Within r²SCAN, Si on Ge's site in amorphous GeO2 (mean over sites) (remark: the same calculation in HSE06 failed its lab check; a learned potential made the glass; only 3 of 6 sites gave a value) is found to have a transition level ε(-1/0) measured from the VBM of 4.36 eV and a transition level ε(-2/-1) measured from the VBM of 3.56 eV.
A hydrogen atom occupying an oxygen site in glassy N<sub>40</sub>O<sub>20</sub>Si<sub>40</sub> (mean of the individual site values) was studied in HSE (remark: this method failed its lab check in oxides; a learned potential made the glass), where its transition level ε(0/+1) measured from the VBM equals 2.64 eV, its transition level ε(0/+1) measured down from the CBM equals 2.05 eV, its transition level ε(-1/0) measured from the VBM equals 2.26 eV, its transition level ε(-1/0) measured down from the CBM equals 2.43 eV, its transition level ε(-1/+1) measured from the VBM equals 2.45 eV and its transition level ε(-1/+1) measured down from the CBM equals 2.24 eV.
A boron atom occupying a hafnium site in glassy Hf<sub>33.33</sub>O<sub>66.67</sub> (mean of the individual site values) was studied in r²SCAN (remark: the same calculation in HSE06 failed its lab check; a learned potential made the glass), where its transition level ε(-1/0) measured from the VBM equals 0.44 eV.
Within HSE, a cobalt atom occupying an aluminum site in glassy Al<sub>20</sub>La<sub>20</sub>O<sub>60</sub> (mean of the individual site values) (remark: this method failed its lab check; a learned potential made the glass) is found to have a transition level ε(0/+1) measured from the VBM of 0.85 eV, a transition level ε(0/+1) measured down from the CBM of 4.42 eV, a transition level ε(-1/0) measured from the VBM of 2.25 eV, a transition level ε(-1/0) measured down from the CBM of 3.02 eV, a transition level ε(-2/-1) measured from the VBM of 4.70 eV and a transition level ε(-2/-1) measured down from the CBM of 0.56 eV.